{"formula": "Ga2SnTe", "sg": "I-42d", "case": "(110) surface, 6.5 Å film", "xc": "HISS+SOC", "ionization potential [eV]": 4.9}